Simulation summary

r²SCAN run on monoclinic Ir2Ge3 (No. 15), on the lattice of Co2Ge3 finished: near-Fermi-level density of states (DOS, window half-width ≈ 0.2 eV) = 0.222 states/eV per atom
GGA-PBEsol run on orthorhombic Fe3Ir2PdNi6 (No. 25) finished: volume = 12 Å^3/atom
revTPSS run on TaMo2Se6 (Cm), -2.4% biaxial strain in the (001) plane finished: calculated energy gap = 0.0 eV
LDA run on rhombohedral NiAu (No. 166), on the lattice of PtAu finished: magnetic moment per atom = 0.3 μB per atom